[DFT-PBE] SnSb2Te4, sheet, +1.6% biaxial strain in its plane: calculated VBM–CBM gap = 0.52 eV
[DFT-PBEsol] triclinic CdSnSiGeO7 [P1], uniaxial strain ∥ [010]: -2.4%: strain energy per atom = 2.829 meV/atom, uniaxial stress (tension positive) = -2.829 GPa